Calculated properties

compound  symmetry  functional  remark  energy of mixing from CeO2 and HfO2 in the Fm-3m structure [meV/atom]
CeHf3O8  Pm-3m  GGA-PBEsol  doubtful: the cell and its end members may not have kept one structure  45.65